Calculated properties

* RuPd2Ni3Si3 (Amm2, No. 38), +3% (001) biaxial strain: DFT (PBEsol) maximum distance from Si to its first-shell neighbors 2.605 Å, out-of-plane strain normal to (001) -3.567 %
* CoNiSi2 (P21, No. 4), uniaxial [001] strain of +1%: DFT (PBE) maximum distance from Si to its first-shell neighbors 2.813 Å, mean lateral strain ε_lat -0.326 %
* SiGe5N8 (Pm, No. 6), -3% (001) biaxial strain: r2SCAN meta-GGA maximum distance from Si to its first-shell neighbors 1.744 Å, out-of-plane strain normal to (001) 2.343 %
* Li4SiGeO6 (Cm, No. 8), uniaxial [001] strain of +1.2%: DFT (PBEsol) maximum distance from Si to its first-shell neighbors 1.701 Å, mean lateral strain ε_lat -0.306 %
* Sn3Si5 (C2/c, No. 15), uniaxial [100] strain of -2.4%: DFT (PBE) maximum distance from Si to its first-shell neighbors 2.640 Å, mean lateral strain ε_lat 0.511 %
* SiPCl (P1, No. 1), uniaxial [001] strain of -0.8%: r2SCAN+D3(BJ) maximum distance from Si to its first-shell neighbors 2.135 Å, mean lateral strain ε_lat 0.126 %
* Sc3Co2Si3 (Cmcm, No. 63): DFT (PBEsol) maximum distance from Si to its first-shell neighbors 3.018 Å
* Mg2Cu2SiGeO8 (Imm2, No. 44), +1.2% (100) biaxial strain: DFT (PBEsol) maximum distance from Si to its first-shell neighbors 1.682 Å, out-of-plane strain normal to (100) -0.970 %
* FeB-type TiSi (Pnma, No. 62), +2% (100) biaxial strain: DFT (PBEsol) maximum distance from Si to its first-shell neighbors 2.738 Å, out-of-plane strain normal to (100) -1.658 %
* Ge11Si (Cm, No. 8), -1% (010) biaxial strain: DFT (PBEsol) maximum distance from Si to its first-shell neighbors 2.421 Å, out-of-plane strain normal to (010) 0.508 %
* SnSiO4 (P21, No. 4), -1% (010) biaxial strain: DFT (PBEsol) maximum distance from Si to its first-shell neighbors 1.643 Å, out-of-plane strain normal to (010) 0.237 %
* GeSi5N8 (Pm, No. 6), +1% (010) biaxial strain: DFT (PBEsol) maximum distance from Si to its first-shell neighbors 1.770 Å, out-of-plane strain normal to (010) -0.407 %